Computed values

Within r²SCAN+rVV10, orthorhombic ordered Cs0.75Rb0.25Cl in No. 65 is found to have a √⟨u_a²⟩ of Cs at 298 K of 0.179 Å, an rms displacement of Cs along the b axis at 298 K of 0.181 Å, a r.m.s. amplitude of thermal vibration of Cs along the c-axis at T = 298 K of 0.180 Å, a √⟨u_a²⟩ of Rb at 298 K of 0.178 Å, an rms displacement of Rb along the b axis at 298 K of 0.180 Å and a r.m.s. amplitude of thermal vibration of Rb along the c-axis at T = 298 K of 0.178 Å.
Within DFT-r2SCAN, orthorhombic CaMnOS in No. 36 is found to have a highest phonon frequency ω_max of 594 cm⁻¹, a highest Γ-point LO phonon wavenumber of 594 cm⁻¹, an average phonon wavenumber of 249 cm⁻¹, a Debye temperature from the first moment of the phonon density of states of 477 K, a widest phononic band gap of 59 cm⁻¹ and a vibrational energy at 0 K of 46.2 meV/atom.